First-principles data

formula & space group & case & functional & remark & vacuum work function [eV] \\
\hline
Hf2RuNi & Fm-3m & (110) surface, 6.8 Å film & rVV10 & - & 4.4 \\
CuP$_{2}$ (001) surface & P2$_{1}$/c & 10.5 Å thick film & GGA-PBE & - & 5.2 \\
CCr$_{2}$NNb$_{2}$ (110) surface & P4mm & 8.6 Å thick film & GGA-PBE & doubtful & 3.9 \\
HfSe$_{4}$Ta & - & sheet & GGA-PBEsol & - & 4.9 \\
CoCuV (010) surface & Imm2 & 3.5 Å thick film & GGA-PBE & - & 4.0 \\
AlAsTi$_{2}$ (100) surface & Imm2 & 5.1 Å thick film & GGA-PBE & - & 3.7 \\
zinc-blende FeN (110) surface & F-43m & 9.0 Å thick film & GGA-PBE & doubtful & 5.0 \\
Bi$_{2}$Ca (001) surface & Cmcm & 9.0 Å thick film & DFT-LDA & - & 3.8 \\
C$_{2}$GaNb (11-20) surface & P-3m1 & 8.8 Å thick film & GGA-PBEsol & - & 4.3 \\
Ge$_{2}$IrNiTi$_{2}$ (100) surface & Pmn2$_{1}$ & 7.7 Å thick film & GGA-PBE & - & 4.4 \\
ordered Sc$_{0.8}$In$_{0.2}$N (100) surface & C2/m & 9.2 Å thick film & GGA-PBE & - & 3.1 \\
ordered RuP$_{0.5}$As$_{0.5}$ (100) surface & Pmn2$_{1}$ & 4.8 Å thick film & GGA-PBEsol & - & 4.7 \\